[DFT-LDA] polar orthorhombic (Pca21) ZrO2 with Lu on 6.25% of the cation sites and compensating vacancies on 1.56% of the O sites, (111) layer under equibiaxial strain of 0%, one Zr30Lu2O63 special quasi-random cell, domain-wall-free switching with interchange of spacer and polar sublayers (remark: the same calculation in r2SCAN+rVV10 missed its lab check; real films switch at far lower fields): intrinsic coercive field from the maximum slope of the switching path, forward = 8.4 MV/cm, E_c,int from the path's maximum slope, backward direction = 6.7 MV/cm
[r2SCAN with HSE06 band edges] Al7BN8 (space group Cm, no. 8), Mo_i center, ordered alloy (remark: a lower state may be missing; a further charge may be stable): highest stable charge state = 5 e